When Ru_Ir in Ir2CuZn5 (#139) (site fraction 1/8) is calculated with HSE06 hybrid DFT, the substitution energy is 0.34 eV.

We ran r²SCAN+SOC on Nb substituting for Hf (site 1 of 2) in Hf4C2SbAs (P-6m2) (1 in 16) and found that its substitution energy is 0.62 eV.

When Cd_Ga (site 1 of 2) in ordered In0.5Ga0.5Se (#160) (site fraction 1/8) is calculated with r²SCAN+rVV10 (remark: doubtful: it includes the strain energy of another functional's geometry), the substitution energy is 0.91 eV.

We ran HSE06 hybrid DFT on P_Se in ordered YTe0.5Se0.5 (#160) (site fraction 1/7) and found that its substitution energy is -0.14 eV.

When Ag_Li (site 1 of 2) in Li2ZnSnSe4 (#7) (site fraction 1/8) is calculated with vdW-DF (remark: doubtful: it includes the strain energy of another functional's geometry), the substitution energy is 2.28 eV.

We ran DFT (PBEsol) on Nb_Ta (site 1 of 2) in Zr2Ta2MoC5 (#8) (site fraction 1/6) and found that its substitution energy is 0.12 eV.

We ran DFT-LDA on Ge substituting for As in SrAuAs (P63/mmc) (1 in 8) (remark: doubtful: it includes the strain energy of another functional's geometry) and found that its substitution energy is 0.72 eV.

We ran PET-OMat-S+D3(BJ) (machine-learned potential) on Te_Si in zinc orthosilicate phase II (site fraction 1/4) and found that its substitution energy is 6.66 eV.